Computed values

We ran GGA-PBE on Heusler Co2MnGa in Fm-3m (at 8 GPa) and found that its average volume per atom is 11.3 Å³ per atom.
We ran GGA-PBEsol on Zn₂Mg₆Te₇Se in Imm2 and found that its computed minimum direct band gap is 0.507 eV.
We ran r²SCAN on Ge2BiSbSe5 in R3m (remark: doubtful: it includes the strain energy of another functional's geometry) and found that its formation energy per atom is -0.23 eV/atom.
When CaInAs in P63/mmc is calculated with HSE06, the computed bandgap is 0.00 eV.
When grattarolaite (Fe₃PO₇) is calculated with PBEsol+U (remark: not the ground state), the net magnetization is 1.36 μB per atom.
We ran rev-vdW-DF2 on CdPbSeTe in R3m (on the lattice of PbHgSeTe) and found that its computed bandgap is 0.77 eV.
We ran LDA on AlScN₂ in P4/mmm (+1% biaxial strain in the (110) plane) and found that its computed bandgap is 0.62 eV.
We ran GGA-PBE on SnCoCu₂S₄ in Fmm2 (+1% uniaxial strain along [001]) and found that its computed bandgap is 0.00 eV.
When maricite MnNaPO₄ in Pnma is calculated with r²SCAN (remark: not the ground state; doubtful), the hole conductivity effective mass (directional harmonic mean) is 4.894 m0.
We ran rev-vdW-DF2 on SnSi₂C₃ in Imm2 and found that its computed bandgap is 0.00 eV.
We ran HSE06+D3(BJ) on CdZnO2 in R3m and found that its computed bandgap is 1.38 eV.
We ran LDA on tetragonal WSi₂ in I4/mmm (-1% biaxial strain in the (001) plane) and found that its density of electronic states g(E) within roughly 0.2 eV on either side of the Fermi level is 0.091 states/eV per atom.
We ran PET-OMat-S (machine-learned potential) on InBN₂ in P-4m2 and found that its average volume per atom is 10.2 Å³ per atom.
We ran LDA on BiYBa₂O₆ in P4/mmm (P4/mmm order with 33% unlike pairs) (remark: doubtful) and found that its density of electronic states g(E) within roughly 0.4 eV on either side of the Fermi level is 0.164 states/eV per atom.
When W4MoN5 in P-6m2 (+1% uniaxial strain along [0001]) is calculated with GGA-PBEsol, the average volume per atom is 10.1 Å³ per atom.
When Ga₂NAs in P3m1 (-1.2% biaxial strain in the (0001) plane) is calculated with GGA-PBEsol, the perpendicular strain ε_⊥ along the (0001) normal is 0.610 %.